formula, symmetry, functional, average interlayer spacing [Å]
GePbS3, "P2_1/c, monoclinic", rev-vdW-DF2, 6.981
Mo4SSe7, Cm, r2SCAN+D3(BJ), 6.458
Bi2InSbTe6, "Pm, monoclinic", PBE+D3(BJ), 9.954
PtS4Sn, "C2/m, monoclinic", PBE+D3(BJ), 5.407
PtSe3TeTi, "Pm, monoclinic", r2SCAN+D3(BJ), 6.031
MoSe3TeW, "C2/m, monoclinic", PBE+D3(BJ), 6.536
HfSe2Te2Zr, "P2/m, monoclinic", PBE+D3(BJ), 6.410
Cr2Se2Te4V, "C2/m, monoclinic", rVV10, 6.213
PdS6Ta2, "C2/m, monoclinic", PBE+D3(BJ), 5.696
Pt2SSe5Sn, "Cm, monoclinic", PBE+D3(BJ), 5.190
Nb2O5, "P2_1/m, monoclinic", PBE+D3(BJ), 7.091
Pt4SSe7, "Pm, monoclinic", PBE+D3(BJ), 4.816
SSe3SnTi, "Cm, monoclinic", PBE+D3(BJ), 5.864
Br2Cl2MnNi, "C2/m, monoclinic", rVV10, 6.043
FeNbSe4, Cm, PBE+D3(BJ), 6.247
MoS3SeW, "Cm, monoclinic", PBE+D3(BJ), 6.121
Mo2S6W, "Cm, monoclinic", PBE+D3(BJ), 6.002
monoclinic InSe, -, r2SCAN+D3(BJ), 4.465
Bi3SbSe3Te3, "Pm, monoclinic", PBE+D3(BJ), 9.773
HfSn2SSe5, Cm, r2SCAN+D3(BJ), 6.208
S5SeTh2, "Pm, monoclinic", r2SCAN+D3(BJ), 9.276
SeTeW, "Pm, monoclinic", r2SCAN+D3(BJ), 6.904
PtS2Se2Sn, "C2/m, monoclinic", PBE+D3(BJ), 5.319
GaTaTe4, "P2/m, monoclinic", PBE+D3(BJ), 6.230